* zinc-blende InP in F-43m, interstitial In, charge +2, spin 1/2, about Td symmetry: PBEsol on HSE06 geometries net spin magnetization summed over all In sites 0.53 electrons, net spin magnetization summed over all P sites 0.47 electrons